Crystal	Symmetry	Method	Volume [Å³/atom]
Pb4SnSe5	R-3m, No. 166	HSE06	28.9
ScZrNO2	Imma, No. 74	HSE06	12.3
AuSnSb	P213	r2SCAN	24.9
Hg7Se6Te	R3m, No. 160	Stillinger-Weber (force field)	28.9